CsLuZnTeSe2 (space group Cmcm) was studied in r2SCAN+rVV10, where its mean energy of the filled selenium 4p states measured from the valence band edge equals -2.08 eV.
K2NaSnCl5 (space group Cmc21) was studied in r2SCAN+rVV10, where its mean energy of the filled chlorine 3p states measured from the valence band edge equals -2.30 eV.
RbAgScBr5 (space group C2/c) was studied in r2SCAN+rVV10, where its mean energy of the filled bromine 4p states measured from the valence band edge equals -2.07 eV.
Tl2Mn3Br8 (space group C2/m) was studied in r2SCAN+U+rVV10, where its mean energy of the filled bromine 4p states measured from the valence band edge equals -2.13 eV.
Within r2SCAN+rVV10, La2AgGaSe5 (space group Cmc21) is found to have a mean energy of the filled gallium 4s states measured from the valence band edge of -7.26 eV, a 4p orbital population per Ga atom (occupied states) of 1.8, a 4p orbital population per Se atom (occupied states) of 4.6 and a mean energy of the filled selenium 4p states measured from the valence band edge of -2.39 eV.
KTlPb2Cl6 (space group R3) was studied in r2SCAN+rVV10, where its mean energy of the filled lead 6s states measured from the valence band edge equals -6.18 eV, its 6p orbital population per Pb atom (occupied states) equals 1.3, its 3p orbital population per Cl atom (occupied states) equals 5.5 and its mean energy of the filled chlorine 3p states measured from the valence band edge equals -2.05 eV.
CsK2PuBr6 (space group P21/c) was studied in r2SCAN+U, where its mean energy of the filled plutonium 5f states measured from the valence band edge equals -0.57 eV, its 4p orbital population per Br atom (occupied states) equals 5.5 and its mean energy of the filled bromine 4p states measured from the valence band edge equals -1.91 eV.
Rb2NaTl3I6 (space group C2/m) was studied in r2SCAN+rVV10, where its mean energy of the filled iodine 5p states measured from the valence band edge equals -1.19 eV.
Within r2SCAN+rVV10, Fr2PbPoSe (space group P21/m) is found to have a mean energy of the filled selenium 4p states measured from the valence band edge of -1.20 eV.
Within r2SCAN+U+rVV10, MnGa2Cl8 (space group Pc) is found to have a mean energy of the filled chlorine 3p states measured from the valence band edge of -1.98 eV.
BaGeSe3 (space group P21/c) was studied in r2SCAN+rVV10, where its mean energy of the filled selenium 4p states measured from the valence band edge equals -1.81 eV.
Ag2HgSiTeS3 (space group Cm) was studied in r2SCAN+rVV10, where its mean energy of the filled tellurium 5s states measured from the valence band edge equals -11.35 eV, its 5p orbital population per Te atom (occupied states) equals 4.5, its mean energy of the filled tellurium 5p states measured from the valence band edge equals -2.70 eV, its 3p orbital population per S atom (occupied states) equals 4.8 and its mean energy of the filled sulfur 3p states measured from the valence band edge equals -3.66 eV.
TlHgSbCl6 (space group P-31c) was studied in r2SCAN+rVV10, where its mean energy of the filled antimony 5s states measured from the valence band edge equals -7.35 eV, its 5p orbital population per Sb atom (occupied states) equals 1.9, its 3p orbital population per Cl atom (occupied states) equals 5.5 and its mean energy of the filled chlorine 3p states measured from the valence band edge equals -2.63 eV.
Within r2SCAN+rVV10, AuSn2SeS3 (space group R-3m) is found to have a mean energy of the filled selenium 4p states measured from the valence band edge of -2.69 eV, a 3p orbital population per S atom (occupied states) of 4.6 and a mean energy of the filled sulfur 3p states measured from the valence band edge of -3.60 eV.
Within DFT-r2SCAN, NpHS (space group P-6m2) is found to have a mean energy of the filled sulfur 3p states measured from the valence band edge of -3.61 eV.
KTlTeCl6 (space group P-31c) was studied in r2SCAN+rVV10, where its mean energy of the filled tellurium 5s states measured from the valence band edge equals -10.93 eV, its 5p orbital population per Te atom (occupied states) equals 2.6, its 3p orbital population per Cl atom (occupied states) equals 5.5 and its mean energy of the filled chlorine 3p states measured from the valence band edge equals -2.38 eV.